(000-1)-oriented 4H-SiC surface bearing one H per top C atom, recoil ejection of Si from the surface, Si recoil perpendicular to and away from the surface, site 1.70 Å below the outermost atom, 4 Si–C surface bonds, cell area 0.98 nm², 0 K
functional: r2SCAN
remark: not checked against measurements
frozen-atom removal energy (to take neutral Si far away with every atom frozen): 13.21 eV

adsorbed Zn monomer on ML 1T-SnS₂
functional: rev-vdW-DF2
remark: the same calculation in r2SCAN+rVV10 missed its lab check on metal adatoms
adsorption energy from the free atom (negative if bound): -0.925 eV